We ran hybrid DFT (HSE06) on Rh_Zr in monoclinic zirconia [P2_1/c] (charge +2, spin 3/2, about C1 symmetry, nucleus: Rh with 6 O at 1.83 to 2.13 Å, part of the defect and with the most spin) (remark: transition-metal guests' couplings missed their lab check; a lower, rearranged state exists; the orbital term is left out, and may be large) and found that its isotropic hyperfine constant a_iso of rhodium-103 is 26.4 MHz and its anisotropic ¹⁰³Rh hyperfine constant b (A∥ = a + 2b) is -6.96 MHz.